a free-standing (111) film of 6 cation layers cut from monoclinic (P21/c) Hf0.5Zr0.5O2, Hf and Zr in alternate planes, bare, doped with 2 Y for Hf and 1 O vacancy per 49 Å² cell, dopants in the second cation layer
functional: LDA on r2SCAN+rVV10 geometries
remark: the same calculation in r2SCAN+rVV10 missed its lab check
segregation energy from the film's middle (negative if favorable): -0.561 eV per Y

Pca2_1 ZrO₂ (010) slab in vacuum (6 cation layers), polar axis c, 2×1 cell, bare, doped with 2 Y for Zr and 1 O vacancy per 54 Å² cell, dopants in the outermost cation layer
functional: LDA on r2SCAN+rVV10 geometries
remark: the same calculation in r2SCAN+rVV10 missed its lab check; the doped film is only metastable with the dopants in the middle; includes a rearrangement of a face with the dopants in the middle
segregation energy from the film's middle (negative if favorable): 0.039 eV per Y